DFT results

compound & system & method & remark & result \\
\hline
Sn at the Σ3 (112)[1-10] symmetric tilt grain boundary in fcc Ir & substituting for Ir 0.5 Å from the boundary plane, one solute atom per 0.72 nm² & r²SCAN & this method missed its lab check & impurity segregation energy with respect to the substitutional position in bulk Ir (negative = attractive) -0.59 eV \\
amorphous oxide of Ga and Zn in the atomic ratio 5:1 & O atom (bonded to 2 Ga and 1 Zn at 1.82 to 2.03 Å), undefected host, quenched structure no. 8 & r²SCAN with semicore states & such values missed their lab check; a learned potential made the glass & nuclear quadrupole coupling constant C_Q of ¹⁷O 5.78 MHz \\